DFT results

transition-state theory on r2SCAN+rVV10 gives the reaction C3H9OSi* + H* → C3H10OSi at a full inhibitor layer of chlorotrimethylsilane (bound by SiMe3Cl + H* → SiC3H9* + HCl; 2.7 per nm²) on amorphous Al₂O₃ with 7.2 OH per 100 Å² of surface (1.11 nm² supercell) (remark: this method missed its lab check on layers' densities and losses; one patch of a glass that a learned potential made; the slab has a lower form) a log10(r_net / s⁻¹) per site at 150 °C, competing reactions neglected of 3.7, a log10(r_net / s⁻¹) per site at 250 °C, competing reactions neglected of 6.6, a log10(r_net / s⁻¹) per site at 350 °C, competing reactions neglected of 8.5 and a log10(r_net / s⁻¹) per site at 450 °C, competing reactions neglected of 9.8.
transition-state theory on r2SCAN+rVV10 predicts that the reaction Hf(NEtMe)4 → Hf(NEtMe)3* + NEtMe* (Hf(NEtMe)4 = tetrakis(ethylmethylamido)hafnium) at a full inhibitor layer of ethanol (bound by EtOH → C2H5O* + ½ H2; 5.7 per nm²) on clean Ru(0001) surface (surface cell area 1.57 nm², p = 10 Pa) (remark: not checked against measurements; a product has no bond to the surface, and might desorb; an unconfirmed saddle; includes a rearrangement of the surface; the inhibitors move aside, over an unknown barrier; with estimated vibrations) has a log10(r_net / s⁻¹) per site at 150 °C, competing reactions neglected of -23.5, a log10(r_net / s⁻¹) per site at 250 °C, competing reactions neglected of -20.3 and a log10(r_net / s⁻¹) per site at 350 °C, competing reactions neglected of -18.1.
transition-state theory on HSE06-D3(BJ)//r2SCAN+rVV10 gives the reaction [CHO2]* + Hf(NMe2)4 → NMe2* + [CHO2]Hf(NMe2)3 (Hf(NMe2)4 = tetrakis(dimethylamido)hafnium) at a full inhibitor layer of HCOOH (bound by HCOOH + NH2* → CHO2* + NH3; 4.3 per nm²), less one molecule per cell, on a-Si₃N₄ with 4.3 NH₂/nm² and 4.3 NH/nm² (surface cell area 1.16 nm², p = 10 Pa) (remark: not checked against measurements; an unconfirmed saddle; its edge-sharing tetrahedra may be unusually reactive; one patch of a glass that a learned potential made; the slab has a lower form; with estimated vibrations) a log10(r_net / s⁻¹) per site at 150 °C, competing reactions neglected of -6.3, a log10(r_net / s⁻¹) per site at 250 °C, competing reactions neglected of -6.2 and a log10(r_net / s⁻¹) per site at 350 °C, competing reactions neglected of -6.1.
transition-state theory on rev-vdW-DF2//r2SCAN+rVV10 gives the reaction O-[C4H12NSi]* + MoCl5 → O-MoCl4* + [C4H12NSi]Cl at a full inhibitor layer of bis(dimethylamino)dimethylsilane (bound by SiMe2(NMe2)2 + H* → SiC4H12N* + C2H7N; 2.1 per nm²), less one molecule per cell, on amorphous SiO2 with 4.1 OH per nm² (1.45 nm² cell, gas at 10 Pa) (remark: not checked against measurements; one patch of a glass that a learned potential made; the reference layer relaxed to a lower form; the slab has a lower form; with estimated vibrations) a log10(r_net / s⁻¹) per site at 250 °C, competing reactions neglected of -15.7, a log10(r_net / s⁻¹) per site at 400 °C, competing reactions neglected of -12.3 and a log10(r_net / s⁻¹) per site at 550 °C, competing reactions neglected of -10.1.